DFT results

Task: estimate the rev-vdW-DF2 result for the neutral point defect V_Fe (next to 4 Ni, 4 Pd and 4 Pt) in tetragonal Fe2Pt2PdNi3 (space group P4mm) (32 atoms/cell).
Answer: density of states within about 0.4 eV of the Fermi level 0.963 states/eV per atom, spin polarisation near the Fermi level -46.05 %, net spin moment of the cell 32.59 μB and largest spin moment on one atom 3.058 μB

Task: estimate the DFT (PBEsol) result for the point defect F_O in hexagonal Zr3O (space group P6322) (substituted fraction x = 1/6).
Answer: density of states within about 0.4 eV of the Fermi level 0.684 states/eV per atom

Task: estimate the DFT (PBEsol) result for Fe5Si3 (space group P63/mcm).
Answer: density of states within about 0.4 eV of the Fermi level 0.917 states/eV per atom, spin polarisation near the Fermi level -30.73 % and largest spin moment on one atom 1.695 μB
As measured, Fe5Si3 (P63/mcm) has an ordered moment of 1.55 μB (D8_8 (Mn5Si3 type), for Fe, 0 K, 6g site).

Q: What does r2SCAN meta-GGA give for the neutral point defect As_Se (site 1 of 2) in orthorhombic Sc5AsSe4 (space group Immm) (30 atoms/cell)?
A: The density of states within about 0.4 eV of the Fermi level is 0.526 states/eV per atom.

Q: What does HSE06 hybrid DFT give for the neutral point defect V_Ti in tetragonal ScZrTi2P2 (space group I4mm) (30 atoms/cell)?
A: The density of states within about 0.4 eV of the Fermi level is 0.501 states/eV per atom.

Task: estimate the r2SCAN+SOC result for a neutral Sb vacancy in SrPdSb (space group I41md) (30-atom cell).
Answer: density of states within about 0.4 eV of the Fermi level 0.439 states/eV per atom

Q: What does HSEsol give for the point defect Ca_Sc (8-fold site) in hexagonal Sc5Si3 (space group P63/mcm) (substituted fraction x = 1/30)?
A: The density of states within about 0.4 eV of the Fermi level is 0.417 states/eV per atom.

Task: estimate the mBEEF result for tetragonal NbRu2RhAl2 (space group P4mm).
Answer: density of states within about 0.4 eV of the Fermi level 0.446 states/eV per atom

Task: estimate the HSE06 hybrid DFT result for the neutral point defect V_Ag (next to 11 Ag and 1 P) in tetragonal Ag8P (space group I4/mmm) (27 atoms/cell).
Answer: density of states within about 0.4 eV of the Fermi level 0.244 states/eV per atom

Q: What does HSE06 hybrid DFT give for Sc8Hf2Zr (space group P-1)?
A: The density of states within about 0.4 eV of the Fermi level is 1.118 states/eV per atom.

Q: What does r2SCAN meta-GGA give for tetragonal LaMn2Al2C (space group P4/mmm)?
A: The density of states within about 0.4 eV of the Fermi level is 0.555 states/eV per atom and the spin polarisation near the Fermi level is 22.02 %.

Task: estimate the r2SCAN meta-GGA result for tetragonal ZrTi2PdO (space group I4/mcm).
Answer: density of states within about 0.4 eV of the Fermi level 0.761 states/eV per atom